Simulation summary

wurtzite GaN in P63mc, Bi on Ga's site, neutral, 1e20 defects/cm³, averaged over directions by PBEsol (partly with r2SCAN force constants) + T-matrix and Boltzmann transport (remark: the same calculation in r2SCAN missed its lab check) -> drop in κ_lat at room temperature 66 %, extra thermal resistivity at room temperature 8.5 m K/kW